## In₃₁NbSe₃₂ (No. 160), (101̄4) face
r2SCAN+rVV10 results
E_surf: 0.42 J/m^2

## Ti₂Ge₃As (No. 38), (0 0 1) face
r2SCAN results
E_surf: 0.62 J/m^2

## Ca₄La₄IrPd₃₁Al₈ (No. 47), (0 0 1) face
r2SCAN results
E_surf: 1.21 J/m^2

## Ti₂Co₂SnTe (No. 122), (0 0 1) face, nonmagnetic calculation
r2SCAN results
E_surf: 2.06 J/m^2

## Ta₇B₄C₆ (No. 12), (0 0 1) face
r2SCAN results
E_surf: 1.39 J/m^2

## BaCu₄Si (No. 187), (202̄1) face
r2SCAN results
E_surf: 0.79 J/m^2

## Ba₄SnO₆ (No. 167), (011̄1) face
r2SCAN results
E_surf: 0.83 J/m^2

## Sc₅O₄N₂ (No. 63), (0 0 1) face
r2SCAN results
E_surf: 1.07 J/m^2